First-principles data

We ran PBEsol on the band of the symmetric Si-Cl stretch of Cl bonded to Si (mixed with the Si-Si stretch of SiH bonded to two Cl and Si; one mode per cell) at the reacting site after the step SiH2Cl2(g) → SiHCl2* + H* (at the two atoms of one dimer (bare Si and bare Si)) on bare Si(001)-2×1 (cell area 2.4 nm²) (remark: the product may have lower forms) and found that its mean bond length ⟨r⟩ of the stretching bonds is 2.058 Å.
When the band of the antisymmetric N-C stretch of CH3 bonded to N (mixed with the rock of CH3 bonded to N; one mode per cell) at the reacting site before the step O-H* + O-Hf(C5H5)(NMe2)2* → (O)2Hf(C5H5)(NMe2)* + HNMe2 (earlier: HfCp(NMe2)3 binds at O-H and loses NMe2 as HNMe2) on a-SiO2 with 4.1 surface OH sites per nm² (cell area 1.5 nm²) is calculated with rev-vdW-DF2 (remark: one small patch, and a learned potential made the glass), the mean bond length ⟨r⟩ of the stretching bonds is 1.459 Å.